- ZnBaP₂O₇ (P1̄): r2SCAN meta-GGA mean electron effective mass 0.55 m_e
- Mo₂WV (Fm3̄m): r2SCAN meta-GGA volume 15 Å³/atom
- PoBr (C2/m): r²SCAN+rVV10 shifted to the HSE06 gap refractive index at long wavelengths 3.37, electronic permittivity 11.3, refractive index at 589 nm 4.46, birefringence at long wavelengths 0.469, birefringence at 589 nm 1.009, onset of direct absorption at 1 per μm 1.67 eV
- PaHgK₂I₆ (R3): r²SCAN+rVV10 site moments (Pa) 1.04 μB
- Mn₃WB₄ (Pm): r2SCAN meta-GGA states at the Fermi level 0.23 per eV per atom
- BiZr₂Sc₂As (I4mm): r2SCAN meta-GGA mean Bader basin volume (Sc) 13.1 Å³, mean Bader basin volume (Zr) 19.3 Å³, mean Bader basin volume (Bi) 36.9 Å³, mean Bader basin volume (As) 30.5 Å³
- La2MgZnS5 (Cmc21): r2SCAN meta-GGA distance to the next valence band 0.02 eV
- BaSrCrSnO6 (F-43m): r²SCAN+U magnetisation 0.18 T
- In₂RuNiLa₆ (R3̄): r2SCAN meta-GGA volume 32 Å³/atom
- GaZn₆Mn (Amm2): r2SCAN meta-GGA electrons per atom (filled shells, Ga 4p) 3.4, band centre from the Fermi level (filled shells, Ga 4p) -4.03 eV
- Fe₄HfSb (F4̄3m): r2SCAN meta-GGA nearest neighbours (Fe–Fe) 2.47 Å, nearest neighbours (Fe–Sb) 2.92 Å, nearest neighbours (Hf–Fe) 2.92 Å
- SrRa₂Cl₆ (Immm): HSE06 hybrid DFT calculated least direct gap 6.55 eV, calculated band gap with spin-orbit coupling 6.46 eV, calculated least direct gap with spin-orbit coupling 6.54 eV
- Ag₅AsO₆ (C2/m): r2SCAN meta-GGA electrons per atom (filled shells, Ag 4d) 9.7, band centre from the Fermi level (filled shells, Ag 4d) -2.90 eV, electrons per atom (filled shells, As 4s) 0.7, band centre from the Fermi level (filled shells, As 4s) -10.10 eV, electrons per atom (filled shells, As 4p) 1.1, band centre from the Fermi level (filled shells, As 4p) -6.19 eV
- Mo₃V₂Ta (P4/mmm): r2SCAN meta-GGA reflectance (450 nm) 56 %, reflectance (550 nm) 58 %, reflectance (633 nm) 57 %, reflectance (650 nm) 57 %
- GaYb₂AsO₆ (C2/m): HSE06 hybrid DFT sizes of the largest moments within atomic spheres (Yb) 0.27 μB
- BaCrUO6 (C2): r²SCAN+U magnetisation 0.16 T
- FeMgP₂O₇ (P1̄): r²SCAN+U bulk modulus 114 GPa
- Bi₂Ba₆SbP (P2₁/c): r2SCAN meta-GGA r2SCAN gap without the coupling 1.00 eV
- K₃VO₈C (Cm): r2SCAN meta-GGA bulk over shear modulus 2.18, longitudinal sound speed 4.39 km/s, transverse sound speed 2.34 km/s, mean sound speed 2.62 km/s, Debye temperature 318 K, minimum lattice thermal conductivity 0.84 W/(m K)
- Al₂InAgSc₄ (R3̄m): r2SCAN meta-GGA mean Bader charge (Sc) 1.39 e, mean Bader charge (Ag) -1.50 e, mean Bader charge (In) -1.42 e, mean Bader charge (Al) -1.32 e
- Al5Sb3Po3 (Pmm2): r²SCAN+rVV10 energy above hull 10 meV/atom, cohesive energy 3.38 eV/atom, density 5.37 g/cm³, formation energy with spin-orbit coupling -0.192 eV/atom
- PdCrSbO6 (P42nm): r²SCAN+U bulk modulus 223 GPa
- FrH₄I₃ (C2/m): r²SCAN+rVV10 formation energy -0.4 eV/atom
- PdRhLa₂P₂ (P6̄m2): r2SCAN meta-GGA mean interband ε2 from 800 to 2500 nm 21